With CCSD(T)//ωB97X-D3(BJ), we obtain for the gas-phase ion-pair formation e⁻ + InMe(AsH3) → InMe⁻ + AsH3⁺ + e⁻ (remark: not checked against measurements) a thermochemical threshold energy at 0 K of 9.64 eV.
Calculations on the gas-phase dissociative electron attachment e⁻ + GaMe(nPr) → GaMe + nPr⁻ with PBE0-D3(BJ)//ωB97X-D3(BJ) (remark: not checked against measurements) yield a thermochemical threshold energy at 0 K of 1.43 eV.
With B2GP-PLYP-D3(BJ)//ωB97X-D3(BJ), we obtain for the gas-phase dissociative electron attachment e⁻ + HfBr(NMe2)2 → HfBr(NMe2) + NMe2⁻ (remark: not checked against measurements; the spin-orbit correction may lower a closed shell slightly too much) a thermochemical threshold energy at 0 K of 3.49 eV.
With PBE0-D3(BJ)//ωB97X-D3(BJ), we obtain for the gas-phase dissociative electron attachment e⁻ + ReO3(OMe) → ReO2(OMe)⁻ + O (remark: not checked against measurements) a thermochemical threshold energy at 0 K of 4.24 eV.